DFT results

HSE predicts that Fe at the Ga position neighboring Al at the Ga position (Fe_Ga–Al_Ga) in β-gallium oxide [#12] (charge 0, spin 5/2, on the Ga site with 6 O at a mean 2.00 Å and the Ga site with 6 O at a mean 2.00 Å, about C1 symmetry, nucleus: O with 2 Ga at 1.83 to 1.95 Å and 1 Fe at 1.96 Å, 1.96 Å from the atom with the most spin) has a p-projected spin magnetization within the atom's PAW sphere of 0.106 electrons.

HSE gives Mg at the Al position neighboring Li at the Al position (Mg_Al–Li_Al) in aluminum nitride (charge -1, spin 1, about Cs symmetry, nucleus: N with 2 Al at 1.85 Å, 1 Mg at 2.02 Å and 1 Li at 2.15 Å, with the most spin) a p-projected spin magnetization within the atom's PAW sphere of 0.502 electrons.

HSE predicts that Zr at the Hf position neighboring Al at the Hf position (Zr_Hf–Al_Hf) in baddeleyite-type hafnium oxide (charge 0, spin 1/2, about C1 symmetry, nucleus: O with 1 Al at 1.85 Å and 2 Hf at 2.04 to 2.13 Å, 2.65 Å from the atom with the most spin) (remark: a lower, rearranged state exists) has a p-projected spin magnetization within the atom's PAW sphere of 0.030 electrons.

HSE predicts that H in an interstitial position neighboring a B-site vacancy (H_i–V_B) in boron nitride [#216] (charge -1, spin 1/2, about Cs symmetry, nucleus: N with 4 B at 1.56 to 1.58 Å, 2.43 Å from the atom with the most spin, mean of 2 alike) has a p-projected spin magnetization within the atom's PAW sphere of 0.034 electrons.

HSE gives an O-site vacancy neighboring Ga at the Ge position (V_O–Ga_Ge) in rutile germanium dioxide [#136] (charge 0, spin 1/2, about Cs symmetry, nucleus: O with 3 Ge at 1.85 to 1.94 Å, 3.32 Å from the atom with the most spin, mean of 2 alike) (remark: this charge is never the stable one) a p-projected spin magnetization within the atom's PAW sphere of 0.013 electrons.

HSE gives Ge on Y's site next to Si on Y's site in cubic Y2O3 [Ia-3] (charge +1, spin 1/2, on the Y site with 6 O at a mean 2.28 Å and the Y site with 6 O at a mean 2.28 Å, about C1 symmetry, nucleus: O with 3 Y at 2.17 to 2.24 Å, 2.59 Å from the atom with the most spin, the lower in isotropic coupling's size of 2 such) (remark: this charge is never the stable one) a p-projected spin magnetization within the atom's PAW sphere of 0.049 electrons.

HSE gives Co at the Ti position (Co_Ti) in rutile (titanium dioxide) (charge +1, spin 1, about C1 symmetry, nucleus: O with 3 Ti at 1.87 to 2.01 Å, 2.79 Å from the atom with the most spin) (remark: this charge is never the stable one) a p-projected spin magnetization within the atom's PAW sphere of 0.016 electrons.

HSE gives Pt at the Al position (Pt_Al) in α-alumina (charge +2, spin 1/2, about C1 symmetry, nucleus: O with 3 Al at 1.89 to 2.18 Å and 1 Pt at 1.90 Å, 1.9 Å from the atom with the most spin) a p-projected spin magnetization within the atom's PAW sphere of 0.294 electrons.